DFT results

At the RPBE//rev-vdW-DF2 level, the surface dissociation step H2(ad) → 2 H(ad) on iridium(111) with a pre-existing chlorine coverage of 7.8 atoms per nm² (supercell area of 1.03 nm²) (remark: not checked against measurements; the search may have missed a lower arrangement of the layer) shows a ΔE_rxn (species adsorbed separately) of -0.11 eV. At the RPBE//rev-vdW-DF2 level, SiH4* → SiH3* + H* on the Si-terminated CoSi2(111) surface with 1.3 iPr-amd/nm² preadsorbed (1.49 nm² cell, iPr-amd: N,N'-diisopropylacetamidinate) (remark: not checked against measurements) shows a ΔE_rxn (species adsorbed separately) of -0.48 eV. According to optB88-vdW//rev-vdW-DF2, the reaction Si2H6* → SiH3SiH2* + H* on Si-terminated C54-TiSi2(111) precovered with 1.7 C6H6 per nm² (1.82 nm² cell) (remark: not checked against measurements; an adsorbed state may be short-lived; it may split as it lands) has a ΔE_rxn (species adsorbed separately) of -0.28 eV. At the optB88-vdW//rev-vdW-DF2 level, the elementary step BCl3* + * → BCl2* + Cl* on Rh(100) (remark: not checked against measurements) shows a ΔE_rxn (species adsorbed separately) of -1.00 eV. According to rev-vdW-DF2 on r2SCAN+rVV10 geometries, the reaction Si-C + HCl → Si-Cl + H-C of one molecule with one Si-C bond in hydrogen-free a-SiOC containing 9 at.% carbon (Si42C10O64 cell) (for cleavage of one typical Si–C bond of length 1.89 Å, Si center bound to 3 O and 1 C, departing C bound to 4 Si, angles at C of 107°, 114° and 117° to the bond) (remark: the same calculation in r2SCAN+rVV10 missed its lab check on reaction energies; the glass is a bond-switching model) has an energy change on reaction, starting from the free gas and the gas-free glass (negative when favoured) of 1.89 eV. At the rev-vdW-DF2//r2SCAN+rVV10 level, the reaction Br* + H* → HBr(g) (recombinative desorption) at the two atoms of one dimer (Ge-Br and Ge-H) on otherwise Cl-terminated Ge(001)-(2×1) (2.56 nm² supercell) (remark: not checked against measurements) shows an energy change of reaction, final state = separated products of 1.71 eV, a ΔE_rxn (adsorbed products, before desorption) of 1.16 eV and a ΔE_des of the gaseous product of 0.54 eV. At the rev-vdW-DF2//r2SCAN+rVV10 level, the reaction SiHCl2* → SiCl2* + H* (decomposition of an adsorbed fragment; the group's H moves to a surface Ge atom that is two bonds from its site) at the two atoms of one dimer (Ge-SiHCl2 and Ge-H) on Ge-terminated Si(001)-(2×1), clean apart from the reaction site, with Ge as the top atomic layer (2.36 nm² supercell) (remark: not checked against measurements; a bare dimer is flat rather than buckled in some state; the reference surface relaxed to a lower form) shows an energy of reaction of 0.94 eV and a reaction energy to the product, at the best site found of -0.13 eV. According to r2SCAN+rVV10//rev-vdW-DF2, the reaction Si2H6* → SiH3SiH2* + H* on Ru(0001) precovered with 2.5 acac per nm² (1.59 nm² cell, acac: acetylacetonate) (remark: not checked against measurements; an adsorbate has partly split; an adsorbed state may be short-lived; it may split as it lands) has a ΔE_rxn (species adsorbed separately) of 0.34 eV.